Computed values

Formula & Space group & System & Method & Remark & Result & experimental value \\
\hline
HfPtNiIn & - & (110) slab, ~9 Å thick, outermost In replaced by Cd & r²SCAN & - & electron work function 4.3 eV & - \\
La$_{2}$Ni$_{4}$GeP$_{3}$ & P$\bar{4}$m2, #115 & - & PBEsol & - & density of electronic states g(E) within roughly 0.4 eV on either side of the Fermi level 0.532 states/eV per atom & - \\
TiRuRhAl & F$\bar{4}$3m, #216 & - & WC & - & density of electronic states g(E) within roughly 0.2 eV on either side of the Fermi level 0.074 states/eV per atom & - \\
α-chromium metal & - & (311) face, 5.5 Å slab & MS1 & doubtful: it includes the strain energy of another functional's geometry & surface energy γ 3.9 J m⁻² & Cr (bcc, Im-3m): mean surface energy = 2.2 J/m² \\
Pt$_{5}$Cu & Cmmm, #65 & (010) face, 5.8 Å slab & r²SCAN & - & electron work function 5.8 eV & - \\
CaNi$_{2}$SiAs & I4mm, #107 & $\mathrm{P_{As}}$ center, sublattice concentration 1/5 & HSE06 & - & density of electronic states g(E) within roughly 0.4 eV on either side of the Fermi level 0.384 states/eV per atom & - \\
Ag4Sc4CdIn3Al4 & Immm & - & PBEsol & - & E$_{f}$ -0.3 eV atom⁻¹ & - \\
ZrMo$_{2}$N$_{3}$ & P6$_{3}$/mcm, #193 & - & HISS & - & density of electronic states g(E) within roughly 0.4 eV on either side of the Fermi level 0.374 states/eV per atom & - \\
MoPt$_{3}$Cu$_{2}$ & P4/mmm, #123 & (101) face, 8.0 Å slab & r²SCAN & - & nearest-neighbor distance averaged over all atoms 2.559 Å; slab thickness between the outermost nuclei 7.116 Å; shortest interatomic distance 2.379 Å & - \\
Pd$_{3}$NiZn$_{2}$ & Cmmm, #65 & (010) face, 12.7 Å slab & HSE06 & doubtful & electron work function 4.5 eV & - \\
Cd3Zn4Se7 & R3 & - & HSE06 & - & lattice parameter along the a axis 11.01 Å; lattice constant c 10.21 Å & - \\
TiNb$_{2}$WC$_{2}$ & Pm, #6 & $\mathrm{O_{C}}$ center (next to 5 Nb and 1 Ti), sublattice concentration 1/8 & r²SCAN & - & lattice parameter along the a axis 4.859 Å; b-axis lattice constant 3.062 Å; lattice constant c 10.66 Å; average of the 6 shortest interatomic distances from the doping site 2.185 Å; ΔV$_{atom}$/V$_{atom}$ -0.689 % & - \\